First-principles data

YNbO4 (space group P2/c), (001) surface, 5.3 Å film
functional: DFT (PBEsol)
CBM depth below vacuum: 3.15 eV